Relaxed structures from a DFT study of H on N's site at the threading edge (a-type) dislocation in GaN (P63mc)

They can include metastable forms and reference structures, such as a clean host or a free molecule. Learned potentials proposed many of the starting structures, and made any amorphous part.

The defect in the dipole's cell (Ga340HN339), relaxed in r2SCAN:
680
Lattice="27.1075 0 -0.0001 1.6682 27.6389 -0.0003 0 0 10.3674" pbc="T T T"
Ga 19.46 0.171 0.006
Ga 22.811 0.206 0.011
Ga 16.095 0.294 0.006
Ga 26.236 0.383 0.007
Ga 12.693 0.504 0.003
Ga 2.537 0.559 0.006
Ga 5.934 0.704 0.004
Ga 9.298 0.686 0.003
Ga 17.83 2.931 0.001
Ga 21.14 2.894 0.002
Ga 24.466 2.957 0.002
Ga 0.739 3.112 0.001
Ga 14.486 3.07 0
Ga 4.16 3.309 0.001
Ga 11.082 3.286 0
Ga 7.623 3.469 0.002
Ga 1.477 17.205 0.003
Ga 4.533 17.36 0.002
Ga 7.627 17.419 0
Ga 18.52 19.774 -0.001
Ga 26.903 19.911 0.019
Ga 2.901 20.069 0.009
Ga 12.347 20.106 -0.001
Ga 6.046 20.161 0.004
Ga 9.203 20.173 0.001
Ga 20.921 22.329 0.048
Ga 28.213 22.727 0.008
Ga 4.363 22.852 0.005
Ga 7.62 22.911 0.002
Ga 10.875 22.887 -0.001
Ga 19.385 25.142 0.02
Ga 22.79 25.058 0.032
Ga 26.314 25.312 0.018
Ga 15.965 25.37 0.002
Ga 2.594 25.468 0.01
Ga 5.949 25.596 0.005
Ga 9.271 25.631 0.003
Ga 12.595 25.552 0.001
Ga 25.073 22.652 0.063
N 18.029 8.432 1.945
N 21.157 8.377 1.945
N 24.293 8.42 1.946
N 14.939 8.578 1.945
N 27.4 8.56 1.945
N 3.321 8.787 1.937
N 11.922 8.792 1.937
N 6.142 9.188 1.888
N 9.104 9.187 1.888
N 19.633 11.182 1.933
N 22.697 11.168 1.933
N 16.602 11.331 1.936
N 25.741 11.294 1.938
N 1.63 11.52 1.937
N 13.611 11.544 1.937
N 4.567 11.818 1.923
N 10.678 11.826 1.922
N 7.624 11.941 1.918
N 21.168 13.92 1.911
N 24.179 14.017 1.924
N 18.171 14.072 1.923
N 15.194 14.307 1.935
N 27.157 14.264 1.934
N 3.028 14.51 1.936
N 12.216 14.53 1.933
N 6.079 14.652 1.933
N 9.168 14.658 1.932
N 22.64 16.722 1.91
N 19.72 16.787 1.907
N 25.579 16.994 1.916
N 16.778 17.063 1.926
N 1.466 17.225 1.943
N 13.778 17.262 1.936
N 4.524 17.373 1.943
N 7.624 17.428 1.941
N 10.722 17.39 1.939
N 23.823 19.673 1.897
N 18.543 19.778 1.935
N 15.453 19.982 1.936
N 12.344 20.11 1.944
N 9.2 20.173 1.948
N 24.904 22.511 1.941
N 17.429 22.573 1.937
N 19.466 0.139 1.974
N 22.814 0.164 1.979
N 16.098 0.263 1.973
N 26.229 0.337 1.97
N 2.532 0.523 1.969
N 12.693 0.475 1.968
N 5.931 0.682 1.973
N 9.296 0.666 1.973
N 17.834 2.909 1.966
N 21.14 2.87 1.965
N 24.465 2.926 1.966
N 14.487 3.045 1.967
N 0.738 3.078 1.966
N 4.157 3.274 1.97
N 11.081 3.255 1.97
N 7.621 3.459 1.984
N 19.523 5.619 1.957
N 22.776 5.619 1.957
N 16.264 5.701 1.959
N 26.054 5.702 1.959
N 2.275 5.869 1.963
N 12.959 5.863 1.964
N 5.693 6.144 1.974
N 9.551 6.14 1.975
H 21.192 19.226 2.048
N 26.892 19.927 1.955
N 2.894 20.076 1.952
N 6.042 20.161 1.95
N 20.843 22.256 1.97
N 28.194 22.702 1.961
N 4.36 22.837 1.96
N 14.127 22.768 1.951
N 7.616 22.899 1.958
N 10.866 22.876 1.955
N 22.823 24.997 2.001
N 19.379 25.106 1.987
N 26.294 25.239 1.976
N 15.954 25.345 1.964
N 2.588 25.43 1.969
N 12.59 25.532 1.964
N 5.944 25.573 1.967
N 9.266 25.612 1.966
Ga 19.478 1.995 2.596
Ga 22.806 2.021 2.598
Ga 16.134 2.11 2.596
Ga 26.186 2.176 2.598
Ga 12.744 2.317 2.597
Ga 2.486 2.361 2.599
Ga 5.917 2.541 2.601
Ga 9.322 2.525 2.6
Ga 21.147 4.716 2.593
Ga 17.874 4.754 2.592
Ga 24.43 4.771 2.593
Ga 0.65 4.913 2.593
Ga 14.574 4.885 2.592
Ga 4.045 5.11 2.598
Ga 11.196 5.094 2.597
Ga 7.627 5.323 2.636
Ga 16.434 7.541 2.591
Ga 19.576 7.461 2.591
Ga 22.737 7.46 2.591
Ga 25.893 7.541 2.592
Ga 1.9 7.692 2.594
Ga 13.339 7.69 2.593
Ga 4.917 7.906 2.593
Ga 10.329 7.904 2.593
Ga 21.16 10.211 2.587
Ga 18.075 10.269 2.588
Ga 24.253 10.255 2.589
Ga 15.037 10.422 2.588
Ga 27.31 10.4 2.59
Ga 3.203 10.626 2.587
Ga 12.045 10.635 2.586
Ga 6.123 10.977 2.587
Ga 9.126 10.978 2.586
Ga 19.63 13.005 2.582
Ga 22.697 12.989 2.582
Ga 25.736 13.126 2.585
Ga 16.615 13.169 2.582
Ga 1.615 13.362 2.587
Ga 13.635 13.39 2.584
Ga 4.59 13.629 2.59
Ga 10.661 13.638 2.588
Ga 7.626 13.739 2.589
Ga 21.158 15.714 2.563
Ga 24.191 15.832 2.571
Ga 18.163 15.895 2.571
Ga 27.146 16.1 2.587
Ga 15.214 16.153 2.584
Ga 3.037 16.334 2.593
Ga 12.216 16.358 2.588
Ga 6.088 16.469 2.592
Ga 9.166 16.476 2.59
Ga 19.781 18.544 2.643
Ga 22.551 18.472 2.636
Ga 25.47 18.808 2.578
Ga 16.903 18.907 2.572
Ga 1.394 19.052 2.599
Ga 13.86 19.098 2.585
Ga 4.495 19.199 2.594
Ga 10.757 19.219 2.589
Ga 7.627 19.255 2.592
Ga 19.04 21.591 2.586
Ga 26.648 21.728 2.637
Ga 15.722 21.804 2.58
Ga 2.77 21.901 2.6
Ga 12.468 21.94 2.585
Ga 6.007 21.992 2.593
Ga 9.237 22.005 2.59
Ga 21.047 24.074 2.62
Ga 24.617 24.341 2.627
Ga 17.602 24.398 2.589
Ga 28.051 24.528 2.606
Ga 14.229 24.601 2.589
Ga 4.302 24.67 2.598
Ga 7.615 24.736 2.594
Ga 10.911 24.713 2.591
Ga 22.797 26.884 2.606
Ga 19.426 26.956 2.602
Ga 26.228 27.083 2.604
Ga 16.019 27.182 2.594
Ga 2.537 27.265 2.6
Ga 5.93 27.416 2.597
Ga 12.628 27.376 2.594
Ga 9.279 27.46 2.595
Ga 7.623 8.459 2.716
Ga 23.51 21.393 2.679
N 16.442 7.535 4.537
N 19.578 7.459 4.538
N 22.736 7.461 4.538
N 25.886 7.538 4.537
N 1.882 7.681 4.532
N 13.358 7.676 4.532
N 4.883 7.88 4.522
N 10.364 7.876 4.522
N 7.623 8.164 4.509
N 21.16 10.202 4.529
N 24.258 10.243 4.53
N 18.07 10.254 4.529
N 15.029 10.398 4.53
N 27.319 10.381 4.53
N 3.214 10.604 4.528
N 12.035 10.612 4.527
N 6.139 10.934 4.505
N 9.111 10.934 4.504
N 19.622 12.989 4.517
N 22.702 12.977 4.518
N 16.596 13.141 4.522
N 25.754 13.103 4.523
N 1.637 13.335 4.529
N 13.615 13.362 4.528
N 4.608 13.604 4.522
N 10.644 13.613 4.521
N 7.626 13.717 4.518
N 21.155 15.704 4.481
N 24.212 15.81 4.497
N 18.145 15.867 4.503
N 15.194 16.121 4.527
N 27.173 16.067 4.53
N 3.054 16.314 4.533
N 12.199 16.336 4.529
N 6.094 16.455 4.531
N 9.159 16.461 4.529
N 22.594 18.506 4.532
N 19.767 18.567 4.542
N 25.54 18.767 4.507
N 16.847 18.869 4.51
N 1.418 19.04 4.541
N 13.831 19.078 4.531
N 4.502 19.193 4.541
N 7.624 19.249 4.539
N 10.745 19.209 4.536
N 23.595 21.406 4.511
N 18.848 21.596 4.532
N 15.668 21.807 4.546
N 12.451 21.946 4.546
N 9.231 22.012 4.548
N 19.479 2.014 4.562
N 22.81 2.041 4.561
N 16.134 2.134 4.56
N 26.188 2.207 4.558
N 2.487 2.395 4.562
N 12.74 2.35 4.561
N 9.317 2.55 4.57
N 5.917 2.564 4.571
N 21.149 4.728 4.551
N 17.877 4.767 4.551
N 24.43 4.787 4.551
N 0.644 4.935 4.552
N 14.579 4.902 4.553
N 4.04 5.136 4.561
N 11.199 5.119 4.561
N 7.623 5.335 4.595
N 26.659 21.751 4.583
N 2.774 21.911 4.558
N 6.006 22 4.551
N 21.061 24.083 4.589
N 17.585 24.449 4.557
N 24.638 24.352 4.584
N 14.221 24.629 4.555
N 28.05 24.556 4.567
N 4.3 24.693 4.56
N 10.906 24.733 4.555
N 7.613 24.755 4.556
N 22.803 26.897 4.575
N 19.428 26.977 4.571
N 26.234 27.113 4.566
N 16.011 27.224 4.559
N 2.538 27.3 4.562
N 5.931 27.443 4.563
N 12.621 27.406 4.561
N 9.276 27.483 4.562
Ga 22.644 16.69 5.127
Ga 18.421 19.793 5.143
Ga 19.46 0.157 5.19
Ga 22.81 0.189 5.189
Ga 16.097 0.284 5.187
Ga 26.232 0.376 5.191
Ga 12.69 0.508 5.187
Ga 2.537 0.559 5.19
Ga 5.933 0.706 5.188
Ga 9.296 0.689 5.186
Ga 17.831 2.927 5.184
Ga 21.139 2.888 5.185
Ga 24.464 2.952 5.185
Ga 0.738 3.111 5.185
Ga 14.487 3.068 5.183
Ga 4.159 3.309 5.184
Ga 11.081 3.287 5.183
Ga 7.622 3.47 5.186
Ga 19.524 5.627 5.18
Ga 22.775 5.629 5.18
Ga 16.268 5.708 5.178
Ga 26.05 5.714 5.179
Ga 2.27 5.882 5.174
Ga 12.967 5.871 5.174
Ga 5.698 6.172 5.171
Ga 9.55 6.166 5.171
Ga 18.03 8.423 5.18
Ga 21.157 8.373 5.179
Ga 24.292 8.414 5.18
Ga 27.397 8.546 5.181
Ga 14.943 8.56 5.18
Ga 3.314 8.764 5.18
Ga 11.931 8.768 5.18
Ga 6.174 9.131 5.159
Ga 9.073 9.13 5.159
Ga 19.627 11.169 5.176
Ga 22.699 11.157 5.177
Ga 16.591 11.308 5.177
Ga 25.751 11.274 5.178
Ga 1.643 11.494 5.179
Ga 13.601 11.518 5.177
Ga 4.589 11.789 5.175
Ga 10.659 11.796 5.174
Ga 7.625 11.916 5.173
Ga 21.164 13.911 5.171
Ga 18.151 14.049 5.17
Ga 24.194 13.997 5.171
Ga 27.178 14.23 5.179
Ga 15.176 14.278 5.174
Ga 3.049 14.484 5.181
Ga 12.199 14.506 5.178
Ga 6.089 14.635 5.18
Ga 9.162 14.641 5.179
Ga 19.706 16.755 5.15
Ga 16.762 17.036 5.171
Ga 25.601 16.954 5.182
Ga 1.483 17.201 5.184
Ga 13.764 17.241 5.178
Ga 4.535 17.36 5.186
Ga 7.626 17.419 5.184
Ga 10.715 17.377 5.182
Ga 23.975 19.672 5.162
Ga 26.925 19.907 5.186
Ga 15.423 19.971 5.174
Ga 2.91 20.072 5.191
Ga 12.334 20.106 5.181
Ga 6.049 20.161 5.187
Ga 9.199 20.173 5.184
Ga 20.799 22.107 5.197
Ga 24.899 22.522 5.23
Ga 17.372 22.613 5.181
Ga 28.213 22.725 5.204
Ga 14.109 22.786 5.182
Ga 4.368 22.854 5.191
Ga 7.619 22.913 5.187
Ga 10.863 22.889 5.184
Ga 22.79 25.005 5.196
Ga 19.388 25.098 5.187
Ga 26.294 25.28 5.2
Ga 15.952 25.382 5.186
Ga 2.592 25.467 5.193
Ga 5.949 25.598 5.189
Ga 9.268 25.633 5.187
Ga 12.589 25.557 5.185
Ga 21.214 19.702 5.276
N 22.672 16.58 7.031
N 17.832 2.911 7.149
N 21.141 2.872 7.149
N 24.466 2.928 7.149
N 14.486 3.045 7.15
N 0.737 3.076 7.149
N 19.523 5.619 7.141
N 22.777 5.618 7.141
N 16.263 5.7 7.143
N 26.055 5.701 7.143
N 2.276 5.867 7.146
N 12.958 5.862 7.147
N 18.028 8.429 7.129
N 21.157 8.374 7.128
N 24.294 8.416 7.129
N 14.937 8.574 7.129
N 27.402 8.555 7.128
N 3.321 8.786 7.121
N 11.921 8.791 7.121
N 6.142 9.187 7.072
N 9.103 9.187 7.072
N 19.63 11.173 7.116
N 22.698 11.159 7.116
N 16.596 11.321 7.12
N 25.747 11.281 7.119
N 1.632 11.519 7.122
N 13.609 11.542 7.12
N 4.568 11.818 7.107
N 10.677 11.825 7.106
N 7.624 11.941 7.101
N 21.165 13.903 7.101
N 18.155 14.047 7.109
N 24.198 13.982 7.104
N 15.189 14.303 7.118
N 27.16 14.262 7.122
N 3.031 14.51 7.119
N 12.213 14.529 7.117
N 6.08 14.652 7.117
N 9.167 14.658 7.116
N 19.69 16.693 7.068
N 25.579 17.002 7.128
N 16.771 17.062 7.118
N 1.471 17.228 7.125
N 13.77 17.262 7.12
N 4.526 17.374 7.127
N 7.623 17.429 7.125
N 10.719 17.39 7.123
N 23.933 19.722 7.087
N 18.419 19.8 7.082
N 26.922 19.93 7.128
N 15.414 19.985 7.119
N 2.903 20.077 7.136
N 12.33 20.112 7.127
N 6.043 20.162 7.134
N 9.196 20.174 7.132
N 17.449 22.579 7.15
N 4.349 22.836 7.147
N 14.129 22.771 7.141
N 7.613 22.899 7.143
N 10.865 22.877 7.141
N 12.59 25.533 7.148
N 9.265 25.612 7.15
N 19.465 0.147 7.159
N 22.816 0.172 7.158
N 16.097 0.266 7.154
N 26.226 0.334 7.155
N 2.531 0.521 7.154
N 12.692 0.475 7.153
N 5.93 0.681 7.157
N 9.295 0.666 7.157
N 4.157 3.273 7.154
N 11.08 3.255 7.154
N 7.621 3.458 7.168
N 5.693 6.144 7.158
N 9.55 6.139 7.159
N 20.97 22.326 7.189
N 24.739 22.468 7.208
N 28.157 22.696 7.16
N 22.817 25.031 7.172
N 19.382 25.114 7.16
N 26.279 25.229 7.166
N 15.957 25.346 7.15
N 2.581 25.427 7.155
N 5.942 25.572 7.151
N 21.235 19.408 7.275
Ga 22.741 18.342 7.622
Ga 19.655 18.483 7.657
Ga 22.94 21.413 7.663
Ga 19.079 21.558 7.742
Ga 19.477 2.001 7.779
Ga 22.808 2.025 7.779
Ga 16.133 2.112 7.778
Ga 26.185 2.174 7.779
Ga 12.743 2.317 7.781
Ga 2.486 2.36 7.782
Ga 5.917 2.54 7.785
Ga 9.321 2.525 7.784
Ga 21.147 4.717 7.776
Ga 17.873 4.755 7.776
Ga 24.431 4.771 7.776
Ga 0.65 4.912 7.777
Ga 14.573 4.885 7.776
Ga 4.045 5.109 7.781
Ga 11.196 5.094 7.781
Ga 7.627 5.323 7.82
Ga 16.433 7.54 7.775
Ga 19.575 7.459 7.774
Ga 22.737 7.459 7.774
Ga 25.894 7.539 7.776
Ga 1.901 7.689 7.777
Ga 13.338 7.689 7.777
Ga 4.918 7.905 7.777
Ga 10.328 7.903 7.777
Ga 21.16 10.207 7.77
Ga 24.255 10.25 7.772
Ga 18.072 10.264 7.772
Ga 15.033 10.417 7.773
Ga 27.315 10.393 7.774
Ga 3.204 10.625 7.772
Ga 12.043 10.634 7.77
Ga 6.123 10.977 7.77
Ga 9.126 10.977 7.77
Ga 19.625 12.994 7.764
Ga 22.7 12.979 7.763
Ga 25.749 13.107 7.77
Ga 16.603 13.155 7.768
Ga 1.619 13.362 7.771
Ga 13.63 13.388 7.768
Ga 4.591 13.629 7.774
Ga 10.659 13.637 7.772
Ga 7.626 13.739 7.773
Ga 21.159 15.701 7.756
Ga 24.217 15.784 7.766
Ga 18.14 15.863 7.766
Ga 27.152 16.105 7.77
Ga 15.206 16.151 7.765
Ga 3.038 16.335 7.775
Ga 12.212 16.357 7.771
Ga 6.089 16.469 7.775
Ga 9.164 16.476 7.774
Ga 16.857 18.916 7.774
Ga 25.49 18.855 7.784
Ga 1.401 19.059 7.779
Ga 13.838 19.098 7.771
Ga 4.497 19.201 7.778
Ga 10.75 19.219 7.774
Ga 7.625 19.255 7.776
Ga 26.533 21.731 7.75
Ga 15.729 21.801 7.763
Ga 2.745 21.9 7.775
Ga 12.469 21.941 7.771
Ga 6 21.992 7.776
Ga 9.235 22.006 7.774
Ga 21.064 24.157 7.779
Ga 24.588 24.306 7.77
Ga 17.612 24.404 7.774
Ga 28.036 24.523 7.781
Ga 14.231 24.602 7.773
Ga 4.296 24.669 7.78
Ga 7.614 24.736 7.778
Ga 10.911 24.714 7.776
Ga 22.805 26.901 7.78
Ga 19.424 26.967 7.778
Ga 26.222 27.075 7.776
Ga 16.019 27.183 7.779
Ga 2.534 27.262 7.781
Ga 5.929 27.415 7.78
Ga 12.628 27.376 7.778
Ga 9.279 27.459 7.779
Ga 7.623 8.459 7.9
Ga 21.317 19.651 9.307
N 22.687 18.357 9.572
N 19.78 18.585 9.631
N 22.529 21.196 9.636
N 19.48 2.023 9.745
N 16.131 2.14 9.743
N 22.813 2.05 9.744
N 26.188 2.209 9.741
N 12.741 2.348 9.745
N 2.487 2.394 9.745
N 21.149 4.732 9.734
N 17.877 4.77 9.735
N 24.431 4.79 9.734
N 0.645 4.936 9.735
N 14.578 4.904 9.736
N 4.04 5.136 9.744
N 11.2 5.119 9.745
N 16.442 7.536 9.721
N 19.578 7.46 9.722
N 22.736 7.462 9.722
N 25.887 7.539 9.721
N 1.882 7.682 9.716
N 13.359 7.678 9.717
N 4.883 7.881 9.706
N 10.364 7.876 9.706
N 7.623 8.165 9.693
N 21.16 10.201 9.713
N 24.26 10.243 9.714
N 18.069 10.255 9.713
N 15.031 10.402 9.715
N 27.321 10.38 9.715
N 3.212 10.608 9.712
N 12.036 10.614 9.711
N 6.138 10.935 9.688
N 9.111 10.935 9.688
N 19.619 12.986 9.7
N 22.704 12.972 9.7
N 25.76 13.098 9.708
N 16.603 13.15 9.709
N 1.632 13.344 9.714
N 13.619 13.366 9.712
N 4.606 13.607 9.707
N 10.646 13.614 9.705
N 7.627 13.719 9.702
N 21.156 15.698 9.684
N 24.212 15.789 9.698
N 18.176 15.892 9.702
N 15.206 16.128 9.709
N 27.157 16.092 9.712
N 3.047 16.319 9.717
N 12.205 16.339 9.713
N 6.093 16.457 9.715
N 9.161 16.462 9.713
N 16.899 18.892 9.721
N 25.466 18.858 9.729
N 1.393 19.05 9.729
N 13.853 19.083 9.719
N 4.495 19.195 9.726
N 10.753 19.211 9.722
N 7.625 19.251 9.724
N 19.085 21.564 9.722
N 26.598 21.741 9.728
N 15.737 21.804 9.727
N 2.755 21.907 9.737
N 12.474 21.945 9.731
N 6.001 21.999 9.734
N 9.237 22.011 9.732
N 17.617 24.435 9.742
N 14.232 24.624 9.738
N 4.297 24.691 9.743
N 10.911 24.73 9.738
N 7.614 24.753 9.74
N 26.229 27.121 9.744
N 16.017 27.215 9.744
N 2.536 27.298 9.745
N 5.93 27.442 9.746
N 12.624 27.402 9.745
N 9.277 27.481 9.746
N 9.318 2.548 9.754
N 5.918 2.563 9.754
N 7.623 5.334 9.779
N 21.078 24.201 9.77
N 24.605 24.346 9.752
N 28.041 24.553 9.75
N 22.815 26.923 9.758
N 19.424 27.001 9.75
Ga 6.174 9.132 10.343
Ga 9.074 9.13 10.343
Ga 21.162 13.903 10.35
Ga 22.647 16.668 10.348
Ga 19.741 16.804 10.341
Ga 25.575 16.982 10.345
Ga 23.794 19.65 10.348
Ga 19.524 5.629 10.364
Ga 22.775 5.631 10.364
Ga 16.267 5.709 10.362
Ga 26.051 5.716 10.363
Ga 2.27 5.883 10.358
Ga 12.967 5.873 10.358
Ga 5.698 6.173 10.355
Ga 9.55 6.165 10.355
Ga 18.029 8.424 10.364
Ga 21.156 8.373 10.363
Ga 24.292 8.414 10.364
Ga 27.398 8.546 10.365
Ga 14.944 8.563 10.364
Ga 3.314 8.766 10.364
Ga 11.931 8.769 10.364
Ga 19.626 11.169 10.361
Ga 22.699 11.154 10.36
Ga 16.594 11.314 10.361
Ga 25.753 11.272 10.364
Ga 1.641 11.499 10.362
Ga 13.602 11.521 10.361
Ga 4.588 11.79 10.36
Ga 10.659 11.797 10.358
Ga 7.625 11.916 10.357
Ga 24.197 13.984 10.359
Ga 18.162 14.062 10.354
Ga 27.171 14.243 10.36
Ga 15.18 14.283 10.359
Ga 3.047 14.487 10.366
Ga 12.201 14.507 10.362
Ga 6.089 14.636 10.364
Ga 9.163 14.642 10.363
Ga 16.774 17.043 10.353
Ga 13.772 17.243 10.363
Ga 10.719 17.378 10.366
Ga 15.453 19.974 10.362
Ga 17.468 22.59 10.351
Ga 14.144 22.781 10.363
